ZnSe (F-43m), Cu on Zn's site at the Zn core of the 30° Shockley partial, Burgers vector 1/6⟨112⟩, line along ⟨110⟩, glide plane (111), core structure: glide set, unreconstructed, one defect per 16.0 Å of line by HSE06 on r²SCAN geometries (remark: the same calculation in r2SCAN missed its lab check in Si; includes the potential of a charged line, which depends on the cell) -> dislocation binding energy for a Fermi level 0.62 eV above the valence band maximum, positive if attractive 0.89 eV, dislocation binding energy for a Fermi level 2 eV above the valence band maximum, positive if attractive 0.91 eV
CH3CH(CH3)OH* dissociation to CH3CH(CH2)OH* + H* on PF3/Mo(110) with 3.6 PF3 species/nm², A = 1.12 nm² by harmonic transition-state theory on rev-vdW-DF2 (remark: this method missed its lab check on clean surfaces' barriers; may be too fast, as any rise to the separated fragments isn't counted) -> 200 °C forward rate constant, log10(k/s⁻¹) 7.2, 300 °C forward rate constant, log10(k/s⁻¹) 8.1, 400 °C forward rate constant, log10(k/s⁻¹) 8.7
H loss from adsorbed cyclopentadienyl to give cyclo[CCHCHCHCH]* and H* on Ir(100) by harmonic transition-state theory on rev-vdW-DF2 (remark: this method missed its lab check on barriers) -> 200 °C forward rate constant, log10(k/s⁻¹) 1.0, 300 °C forward rate constant, log10(k/s⁻¹) 3.2, 400 °C forward rate constant, log10(k/s⁻¹) 4.8, log10 of the reverse rate coefficient in s⁻¹ per surface site at 300 °C, for unit coverages of the reacting species 7.0
intermediate complex in the ligand exchange AlF3 + Ga(CH3)3 → Al(CH3)F2 + Ga(CH3)2F in the gas phase, spin singlet, original and newly formed bonds coexisting by ωB97X-D3(BJ) -> S − ΣS(free reactants) at 298 K, 1 bar -164.4 J/(mol K), bond length d_Al–Ga of the additional bond between the two reacting species 2.70 Å, Al-Ga Mayer bond order (extra bond between the reactants) 0.12, net charge of the first reactant fragment from Hirshfeld population analysis -0.26 e
RuAl (Pm-3m), randomly placed Re atoms on Al sites, 2.8 per 100 lattice sites, or 6% of the Al sites by PBEsol -> typical Re–Re nearest-neighbor distance 4.75 Å, typical interatomic distance from rhenium to the closest aluminum atom 2.96 Å, typical interatomic distance from rhenium to the closest ruthenium atom 2.53 Å, typical Al–Al nearest-neighbor distance 2.95 Å, typical interatomic distance from aluminum to the closest ruthenium atom 2.57 Å, typical Ru–Ru nearest-neighbor distance 2.97 Å
monoclinic hafnia (P21/c), Va_O–Ti_Hf center, on O bonded to 4 Hf at 2.20 Å on average, magnetization 1 μB per cell at charge -1 and 2 μB per cell at charge -2 by HSE06 (remark: such barriers missed their lab check, and real ones can be far lower) -> classical electron capture barrier at charge -1 from the configuration coordinate diagram 0.02 eV, ΔE_b for e⁻ capture (Marcus), initial charge state -1 0.02 eV
AlAs (aluminum arsenide) (F-43m), tensile axis ∥ [211], all other σ_ij = 0 by r2SCAN -> [01-1] lateral strain at a longitudinal tensile strain of 1% -0.3 %, [01-1] lateral strain at a longitudinal tensile strain of 2.5% -0.7 %, [01-1] lateral strain at a longitudinal tensile strain of 5% -1.3 %, [01-1] lateral strain at a longitudinal tensile strain of 7.5% -1.9 %, [01-1] lateral strain at a longitudinal tensile strain of 10% -2.2 %, [01-1] lateral strain at a longitudinal tensile strain of 12.5% -2.6 %
a (110) superlattice of perovskite SrTiO3 and SrHfO3, 2 and 2 cation planes in turn, stress-free by HSE06 on r²SCAN+rVV10 geometries (remark: not checked against measurements) -> energy measured from the phase-separated perovskites 0.5 SrTiO3 + 0.5 SrHfO3 68.9 meV per formula unit